## InLiMg2S4 in No. 10
r2SCAN results
average electron effective mass: 0.29 mₑ

## AuHgRbSe2 in No. 67
r²SCAN+rVV10 results
average electron effective mass: 0.38 mₑ

## Al2B2Na2O7 in No. 164
r2SCAN results
average electron effective mass: 0.57 mₑ

## Cr2SeS in C2
r2SCAN results
average electron effective mass: 0.44 mₑ